Calculated properties

According to the study of adsorption in the RPA (on RPBE's orbitals and structures), tetragonal SrPd2Ge2 (0 0 1) [I4/mmm] (sites: 2) has a RPA energy of H at the top site relative to its most stable non-top site of 0.19 eV and a RPA energy of atop CO relative to its most stable non-atop site of 0.58 eV.